Calculated properties

1. C11H12FIN4O3 in P1: DFT (LDA) CBM effective mass 2.01 m₀
2. TiPt2S2Se4 in P3m1, external pressure of 0.5 GPa: MS-PBEl electronic DOS in a window of about ±0.2 eV centered on the Fermi energy 0.213 states/eV per atom